Computed values

non-crystalline Ga2O3, O atom (bonded to 3 Ga; 2.91 Å from the defect) at an O vacancy holding one H (charge +1; as H on metal; the missing O was bonded to 3 Ga; nearest metals Ga at 1.9 Å, Ga at 2.2 Å, Ga at 2.3 Å, Ga at 3.3 Å and Ga at 3.7 Å) by LAK on r²SCAN geometries (remark: such values missed their lab check; a learned potential made the glass) -> ¹⁷O quadrupole coupling C_Q (eQV_zz/h) 5.98 MHz
α-Al2O3 (R-3c), vacancy of O next to interstitial H, charge +1, C2 symmetry, local vibrational mode: the 3rd highest of 3 by r2SCAN (remark: the H fills the vacancy) -> harmonic wavenumber 980 cm^-1
gaseous GeMe(SiH3), name: methyl(silyl)germanium by ωB97M-V//ωB97X-D3(BJ) -> Ge-centred 4p character of the orbital holding the additional electron in the structurally relaxed anion 88 %, H-centred 1s character of the orbital holding the additional electron in the structurally relaxed anion 8 %, r_rms of the extra electron's orbital in the relaxed anion 2.0 angstrom
clean Mo(110) single-crystal surface, ordered monolayer of the phosphonic acid C8H19O3P (R-PO(OH)2 → RPO3H* + ½ H2, R = octyl), packing density 4.09 molecules/nm², 2 per supercell by optB88-vdW on rev-vdW-DF2 geometries (remark: this kind of calculation missed its lab check; such changes were mostly too negative; noisy by about 0.05 eV) -> work function change upon coating -2.39 eV
near-interface oxygen vacancy at SiO2/4H-SiC(11-20), 0.0 Å into the amorphous SiO2 from interface 1, total charge 0, reaction: Si-Si + H2 → Si-H + H-Si by HSE06 (remark: one path at one site in one model; may include a change elsewhere in the stack; not checked against measurements) -> energy of the transition state with respect to the neutral site plus free H2 2.27 eV, final-state energy on the reaction path, measured from the unreacted neutral site and isolated H2 0.41 eV
the aqueous equilibrium [WO3(OH)]⁻ + C6H6O2 ⇌ [WO2(C6H4O2)(OH)(H2O)]⁻, ligand, in any protonation state: catecholate by r²SCAN-D4/SMD//B3LYP-D4 with 12 explicit outer waters (remark: not checked against measurements, and ωB97M-V/SMD's mean absolute error on binding constants is 1.8 log units) -> decadic logarithm of K_eq at 25 °C 7.6
vacuum-separated Hf0.5Zr0.5O2 (001) slab containing 6 cation planes and constructed from the non-centrosymmetric orthorhombic structure (space group Pca2_1), c-axis polarization, plane-by-plane Hf/Zr alternation, 1 extra F⁻ on the + surface and as many extra H⁺ on the − surface per 26 Å² cell by PBEsol on r²SCAN+rVV10 geometries (remark: not checked against measurements; rough, as the bare film leaves this phase) -> HF uptake energy of the bare film, normalised to the number of charge pairs placed on its faces (negative if favourable) -1.401 eV
the gas-phase ion-pair formation e⁻ + ReOBr → ReBr⁺ + O⁻ + e⁻ by PBE0-D3(BJ)//ωB97X-D3(BJ) (remark: not checked against measurements; includes a large, rough spin-orbit shift) -> thermodynamic energy threshold E_thr at 0 K 12.77 eV
carbon-doped oxide (SiCOH) with one CH3 for every three Si (amorphous Si30C10O55H30 model), reaction Si-CH3 + NH3 → Si-NH2 + CH4 of one molecule with one Si-CH3 bond, at one 1.84 Å Si–C linkage selected for a low-energy saddle point, target Si bonded to 3 O and 1 C, leaving C to 3 H and 1 Si, with Si–C–X angles of 107°, 113° and 114° by r²SCAN+rVV10 (remark: this method missed its lab check on reaction energies; the glass is a bond-switching model) -> ΔE_rxn (vs. free molecule + empty glass, by-product removed to the gas phase, negative = favourable) -0.75 eV
Mn in place of one Ta atom 2.2 Å below the Ta(110) surface by RPBE on rescaled rev-vdW-DF2 geometries (remark: the same calculation in rev-vdW-DF2 missed its lab check on pure metals; a lower magnetic state may have been missed; reference state: a lower magnetic state may have been missed) -> solute segregation energy (zero at the corresponding site 4.6 Å deep, negative where this site is more stable) 0.08 eV
SiIN(CH3)2 on tetragonal WSi2(112) with Si termination by rev-vdW-DF2 (remark: some starts fell apart, so it may be short-lived) -> closest N(ads)–Si(surf) contact 1.97 angstrom, nearest-neighbour distance from adsorbate Si to surface Si 2.30 angstrom, closest Si(ads)–W(surf) contact 2.46 angstrom, adsorbate C–N bond length 1.49 angstrom, adsorbate N–Si bond length 1.88 angstrom, adsorbate Si–I bond length 2.51 angstrom
decomposition of surface-bound CO to atomic C and O on the aluminum-terminated (110) facet of Al3Ta by harmonic transition-state theory on r²SCAN+rVV10//rev-vdW-DF2 (remark: the same calculation in rev-vdW-DF2 missed its lab check on barriers) -> lg(k_fwd/s⁻¹) at 200 °C 3.4, lg(k_fwd/s⁻¹) at 300 °C 4.9, lg(k_fwd/s⁻¹) at 400 °C 5.9, log10 k_b (s⁻¹ per site, unit coverages) at 300 °C -1.8, log10 of the reactive sticking coefficient at 300 °C -3.2
gas-phase reaction Si(NMe2)2(OH)2 → Si(NMe2)2(OH) + OH by ωB97M(2)//PBE0-D3(BJ) (remark: not checked against measurements) -> reaction enthalpy for bond cleavage at 298 K 564.5 kJ mol⁻¹
melt-quenched amorphous InGaZnO4 (quench rate 270 K/ps), O atom (neighbours Ga at 1.92 Å (which has 4 O), In at 2.20 Å (4 O), In at 2.24 Å (5 O), In at 2.35 Å (6 O); 2.7 Å from the defect) at an O vacancy (charge +1; the missing O was bonded to 2 In and 2 Zn; nearest metals Zn at 1.9 Å, In at 2.2 Å, In at 2.3 Å, Zn at 2.5 Å and Zn at 3.2 Å) by LAK on r²SCAN geometries (remark: a learned potential made the glass; this form is never the stable one in HSE06) -> s contribution to the local spin moment in the PAW sphere 0.009 electrons, p spin population ρ_p inside the atom's PAW sphere 0.039 electrons
uncovered (0001) face of ruthenium, In atom (in C2H6In; bonded to 2 C, and to 3 Ru of the surface) of the adsorbed product of the step InMe3 → InMe2* + Me*, coverage 0.99 × 10¹⁴ cm⁻² by r²SCAN on r²SCAN+rVV10 geometries (remark: the product may have lower forms) -> ground-state QTAIM charge of In 0.85 e, Q_Bader of In (final state, incl. core-hole charge) 0.94 e, core-hole-induced increase in the adsorbate's Bader electron count (overestimates CT) 0.89
Si-terminated bare CoSi2(111) surface (outermost trilayer Si-Co-Si), surface Co atom (bonded to 7 Si, and to Cl of the adsorbate; 0.5 Å below the adsorbate-free surface's top heavy atom; one of 2 alike) beside reacted SOCl2 (split into OS (on Co and Si) and 2 × Cl (on Co and Si)), coverage 0.91 × 10¹⁴ cm⁻² by RPBE ΔSCF on r²SCAN+rVV10 geometries (remark: its lab check passed, but had no case like this; other products may be lower) -> XPS chemical shift of Co 2p3/2 from the substrate component -0.27 eV
Ti-substituted Pca2₁ ZrO2, 12.5% of cation sites, zero external stress, random alloy modelled by one Zr28Ti4O64 SQS by HSE06 (remark: not checked against measurements) -> theoretical energy gap (counting any defect levels) 4.84 eV
β-Ga2O3 (C2/m) with Cl on 2.78% of the O sites (1.6×10²¹ cm⁻³), periodic array of neutral dopants, site beside 3 Ga (1 of them tetrahedral), at the undoped r2SCAN lattice, site symmetry m, no spin-orbit coupling by r2SCAN (remark: not checked against measurements) -> VBM energy of the doped crystal relative to the pristine VBM, after alignment at the host cores -0.006 eV, valence-band-edge spectral weight after doping 94 %, Cl character of the VBM 2.6 %, energy shift of the bottom of the conduction band on doping, with the cores of the host atoms lined up -0.010 eV, retained spectral weight at the conduction band minimum (CBM) 97 %, fraction of the conduction band edge state on chlorine 1.2 %
hydrogen-covered silicon (111) surface, reaction SiH2(g) + H* → SiH3* (insertion in a surface bond) at a surface Si atom, 1.15 nm² supercell by HSE06-D3(BJ)//r²SCAN+rVV10 (remark: not checked against measurements; a structure isn't fully relaxed) -> ΔE_rxn from the separated reactants to the product -3.06 eV
reaction SeO2F2(g) + e⁻ → SeOF2⁺(g) + O⁻(g) + e⁻ by r²SCAN-D4//ωB97X-D3(BJ) (remark: not checked against measurements) -> thermodynamic energy threshold E_thr at 0 K 12.52 eV
hydroxylated (001) surface of monoclinic HfO2 with 7.6 bridging OH groups per nm², surface Hf atom (bonded to 6 O, and to Cl of the adsorbate; 1.1 Å below the adsorbate-free surface's top heavy atom) beside reacted SiMe3Cl (split into C3H9Si (on O) and Cl (on Hf)), coverage 0.95 × 10¹⁴ cm⁻² by PBEsol ΔSCF on r²SCAN+rVV10 geometries (remark: its lab check passed, but had no case like this; its calibration, in a metal, may not carry over; other products may be lower; less sure for a transition metal in a compound) -> Hf 4f7/2 XPS peak position on a binding-energy scale zeroed at the adsorbate-free surface's vacuum level and calibrated with one measured line 20.91 eV
gaseous V(OH)2, name: dihydroxovanadium by binary-encounter-Bethe (BEB) theory on Hartree-Fock orbitals with an ωB97M-V threshold (remark: not checked against measurements; Hartree-Fock's electronic state may differ from DFT's) -> maximum total electron-impact ionization cross section 7.21 Å², electron ionization (EI) cross-section peak energy 94 eV
bare Ge(100) p(2×2) surface with tilted dimers, C atom (bonded to H and 2 C; one of 5 alike) of intact adsorbed aniline, coverage 0.78 × 10¹⁴ cm⁻² by HSE06 ΔSCF on r²SCAN+rVV10 geometries (remark: not checked against measurements; less sure, as electrons probably drifted into a level that the hole pulls down) -> core-level C 1s binding-energy shift (relative to C bonded to H and 2 C in gaseous aniline, 1.39 and 1.39 Å from its heavy neighbours) -0.14 eV
gas-phase oxidative addition of CH3OH to W(CO)5 to form WH(CH3O)(CO)5 by PBE0-D3(BJ)//ωB97X-D3(BJ) (remark: the same calculation in ωB97M-V missed its lab check on activation energies) -> singlet TS enthalpy relative to isolated reactants (T = 298 K) 76.5 kJ mol⁻¹